Simulation summary

orthorhombic Bi1 Pd3 [Pmmn, no. 59] was studied in DFT (PBEsol), where its lowest zone-center optical phonon frequency (negative if imaginary) equals 64.71 cm^-1.
hexagonal Au1 Zn4 Zr1 [P6/mmm, no. 191] was studied in PET-OMAD-S (machine-learned potential), where its lowest zone-center optical phonon frequency (negative if imaginary) equals 68.50 cm^-1.
hexagonal As1 Ba1 Cu1 [P-6m2, no. 187] (in the BaCuP lattice) was studied in PET-OMAD-S (machine-learned potential), where its lowest zone-center optical phonon frequency (negative if imaginary) equals 110.2 cm^-1.
Fe2P-type Pd2Ge was studied in HSE12s, where its lowest zone-center optical phonon frequency (negative if imaginary) equals 55.40 cm^-1.